Calculated properties

We ran rSCAN on the P_Te defect (next to 3 Cd and 1 Hg) in ordered Mg0.2Cd0.2Hg0.6Te (#8) (1/15 substitution) (remark: doubtful: it includes the strain energy of another functional's geometry) and found that its substitution energy is 1.44 eV.
When Bi substituting for Se in KLi2SbSe4 (I-42m) (1 in 16) is calculated with MS1 (remark: doubtful: it includes the strain energy of another functional's geometry), the substitution energy is 1.93 eV.
When the Pb_Sc defect in monoclinic wolframite NbScO4 (1/4 substitution) is calculated with GGA-PBEsol, the substitution energy is 7.53 eV.
When Cd substituting for In (site 3 of 4) in In4Ga2AlP7 (R3m) (1 in 12) is calculated with HSE06, the substitution energy is 1.34 eV.
We ran r²SCAN+D3(BJ) on Cl substituting for Te in WSTe (P-6m2) (1 in 8) and found that its substitution energy is -0.75 eV.
When the Ti_Sc defect (site 2 of 3) in HfSc3C2Sb2 (#156) (1/12 substitution) is calculated with LDA (remark: doubtful: it includes the strain energy of another functional's geometry), the substitution energy is 0.15 eV.
When the Ga_Ge defect in Pt3Ge2Si2 (#2) (1/10 substitution) is calculated with HSE06, the substitution energy is -0.21 eV.
When the N_S defect (site 3 of 4) in MoLiS2 (#2) (1/24 substitution) is calculated with r²SCAN+rVV10, the substitution energy is 2.12 eV.
We ran MS2 on the As_S defect (5-fold site) in Ba2SiO2S2 (#11) (1/8 substitution) (remark: doubtful: it includes the strain energy of another functional's geometry) and found that its substitution energy is 3.12 eV.
We ran r²SCAN on the Ni_Cu defect in Ga7Cu2Sr3 (#12) (1/6 substitution) and found that its substitution energy is -0.18 eV.
When the Cd_Bi defect in BiCu2LaO2Se2 (#99) (1/4 substitution) is calculated with r²SCAN, the substitution energy is 0.20 eV.
We ran HSE06 on the Pt_Ni defect in Zn8Ni4Y (#12) (1/8 substitution) and found that its substitution energy is -1.20 eV.
We ran PET-OMat-S+D3(BJ) (machine-learned potential) on the Te_Hg defect in wurtz-stannite HgCu2SiSe4 (1/4 substitution) and found that its substitution energy is 1.43 eV.
We ran r²SCAN on the Sb_Fe defect in gamma-Fe (1/27 substitution) and found that its substitution energy is 0.59 eV.
We ran PET-MAD-S 1.6 (machine-learned potential) on the Al_Sn defect in Cu3Au-type SnNi3 (1/8 substitution) and found that its substitution energy is -1.08 eV.
When W substituting for Hf in HfMoGe (P31m) (1 in 9) is calculated with r²SCAN, the substitution energy is 1.72 eV.
When the Ta_Rh defect in RhTi2 (#139) (1/9 substitution) is calculated with GGA-PBEsol, the substitution energy is 2.46 eV.
We ran HSE06 on the Li_Si defect (site 5 of 5) in SiC (#156) (1/35 substitution) (remark: doubtful: it includes the strain energy of another functional's geometry) and found that its substitution energy is 6.09 eV.
When Zn substituting for Mg in MgPt2Ga (I4/mmm) (1 in 8) is calculated with GGA-PBEsol, the substitution energy is 0.69 eV.
When Co substituting for Ni in ScRhNiZn (F-43m) (1 in 8) is calculated with HSE06, the substitution energy is 0.64 eV.
We ran GGA-PBEsol on the Ti_Ru defect in RuH (#225) (1/16 substitution) and found that its substitution energy is -2.37 eV.
We ran GGA-PBEsol on the Ni_Cu defect (site 1 of 4) in Cu8YMg3 (#8) (1/24 substitution) and found that its substitution energy is -0.25 eV.
When As substituting for Se in Zn7S4Se3 (R3) (1 in 6) is calculated with N12, the substitution energy is 2.35 eV.
When the Cd_Ga defect (next to 4 As) in ordered GaP0.375As0.375Sb0.25 (#38) (1/16 substitution) is calculated with WC (remark: doubtful: it includes the strain energy of another functional's geometry), the substitution energy is 0.80 eV.